Simulation summary

[PBE] Co7Mo4Ta2 [R3m] (remark: doubtful: it includes the strain energy of another functional's geometry): E_f = -0.11 eV per atom